compound; case; functional; remark; dTS(Ru-C), breaking bond [angstrom]; length of the forming C-O bond in the transition state [angstrom]; imaginary frequency of the transition state (magnitude, rigid slab) [cm^-1]; q_ads(TS), net Bader charge [e]; zero-point energy contribution to the forward activation barrier [eV]
surface step Ru(CO)₅* + O* → Ru(CO)₄* + CO₂* on an Ru(0001) slab carrying 5.0 preadsorbed O atoms per nm²; 1.59 nm² cell; rev-vdW-DF2; the barrier may be far too high, as the path may not begin at the reactant's lowest pose; 2.15; 1.78; 452; -1.31; 0.01